ωB97M-V//r2SCAN+rVV10 gives the reaction Hf(NMe2)4 → HfC8H24N4(H)* (in which the surface's O-H bond parts, with what it took from the surface in brackets; Hf(NMe2)4 = tetrakis(dimethylamido)hafnium) at a full inhibitor layer of (dimethylamino)dimethyl(3,3,3-trifluoropropyl)silane (bound by SiMe2(C2H4CF3)(NMe2) + H* → SiC5H10F3* + C2H7N; 1.7 per nm²) on amorphous HfO2 with 6.7 OH per nm² (1.19 nm² cell) (remark: not checked against measurements; one patch of a glass that a learned potential made) an energy of the transition state with respect to the separated reactants of -0.13 eV and an activation energy from the adsorbed state of 0.77 eV.

r2SCAN+rVV10 predicts that the reaction [C2H5O]* + HfI4 → I* + [C2H5O]HfI3 at a full inhibitor layer of ethanol (bound by EtOH → C2H5O* + ½ H2; 6.7 per nm²) on bare W(110) (1.48 nm² cell) (remark: not checked against measurements; a lower path may exist; from a constrained structure, not a true saddle; the top may be a constrained point on the way into the layer) has an energy of the transition state with respect to the separated reactants of 0.53 eV.

rev-vdW-DF2//r2SCAN+rVV10 gives the reaction Mo(CO)6 → Mo(CO)5* + CO* at a full inhibitor layer of bis(dimethylamino)dimethylsilane (bound by SiMe2(NMe2)2 → SiC4H12N* + C2H6N*; 1.1 per nm²), less one molecule per cell, on pristine (100) surface of TiN (1.78 nm² cell) (remark: not checked against measurements; from a constrained structure, not a true saddle; its electronic state is in doubt) an energy of the transition state with respect to the separated reactants of -1.06 eV, an activation energy from the adsorbed state of 0.19 eV and a TS energy on the inhibited surface relative to that on the uninhibited surface, each at its best site of -0.49 eV.